Simulation summary

Compound & System & Theory & Remark & Result \\
\hline
amorphous In-Ga oxide (In:Ga = 1:5) & Ga atom (bonded to 4 O at 1.81 to 1.91 Å), defect-free, quenched sample 6 & r2SCAN with semicore states & such values missed their lab check; a learned potential made the glass & quadrupole coupling C_Q of ⁷¹Ga 29.1 MHz \\
a-InZnO (In:Zn = 2:1) & O atom (bonded to 3 In and 1 Zn; 2.80 Å from the defect) at an O vacancy with one H 3.7 Å away (charge -1; as H on metal; the missing O was bonded to 1 In and 2 Zn; the metals nearest to the vacant site are Zn at 1.7 Å, In at 1.8 Å, Zn at 1.8 Å, Zn at 3.0 Å and In at 3.4 Å) & HSE06 on r2SCAN geometries & such values missed their lab check; a learned potential made the glass; it may ionize in a larger cell; metals trap two of the electrons, and in HSE06 such forms are almost never as stable as charge +1 & quadrupole coupling C_Q of ¹⁷O -2.50 MHz \\